Formula, Functional, Energy change ΔE of the diffusion jump [eV], Hopping barrier [eV]
"Si hopping along Si³⁺-NH(for O)-Si⁴⁺ at a Si(110)/SiO2 interface, model D (across 3: Si-O-Si 125°) at +2.0% strain", PET-MAD (a learned potential), 0.536, 1.49
"O hopping along O-Si⁴⁺-O in amorphous SiO2, model A (around 79: Si-O-Si 137° and 138°)", "HSE06 (VASP, on a learned potential's structure)", -0.113, 2.72
"Pd migration along S–Si⁴⁺–S (each S substituting for O) in amorphous SiO₂ (model A, around site 30, Si–O–Si angles 127° and 132°)", "r2SCAN (VASP, relaxed, arrangements: 3, test path: True)", 0.0227, 0.378
"O–Si(IV)–O migration pathway of beryllium at the interface between Si(001) and SiO₂ (structure B strained by -1.5%, around site 6, Si–O–Si bridges of 128° and 131°)", PET-MAD (a learned potential), 1.71, 2.80
sulfur migrating across the O–Si(IV)–O unit around site 128 (166° and 131° Si–O–Si bridges) in SiO₂ glass with a single oxygen vacancy, "r2SCAN (CP2K, relaxed)", -0.237, 2.02
"interfacial Si migration in Si(001)/SiO₂ (model A, entry 1, route Si(0)-Ge-O, Ge-substituted Si(+3) site, Si-Si = 2.39 Å, Si-O-Si = 118 deg)", "HSE06 (CP2K, on a learned potential's structure)", -0.700, 0.972
"Ge diffusion along Si³⁺-C-O (C replacing the other Si³⁺) in amorphous SiO₂ containing an oxygen vacancy (entry 6, Si-Si distance 2.32 Å, Si-O-Si angle 155°) under -1.0% strain", PET-MAD (a learned potential), -2.80, 0
"B migration along Si²⁺–O–Ge (Ge replacing Si⁴⁺) at the Si(001)/SiO₂ interface under -1.2% strain (model B, across 21, ∠Si–O–Si = 150°)", PET-MAD (a learned potential), -0.779, 0.56